Computed values

According to r²SCAN+rVV10, BaSiP2 (space group C2/c) (300 K) has a cubic forces at classical thermal displacements percent of harmonic of 17, a four phonon percent of heat carrying phonons scattering of 17 and a tunnelling percent of conductivity of 21.
According to r2SCAN meta-GGA, TiN (300 K) has a cubic forces at classical thermal displacements percent of harmonic of 13, a four phonon percent of heat carrying phonons scattering of 21 and a tunnelling percent of conductivity of 0.00.